DFT results

Compound & System & Method & Remark & Ge 2p binding energy shift with respect to the pristine bulk [eV] \\
\hline
germanium & N_Ge–S_Ge pair, at the measured lattice, charge +1, atom: Ge with 1 N at 1.94 Å and 3 Ge at 2.45 to 2.52 Å, 1.9 Å from the defect & HSE06 ΔSCF on r²SCAN geometries & such values missed their lab check; one k-point can split like atoms by about 0.3 eV & 0.64 \\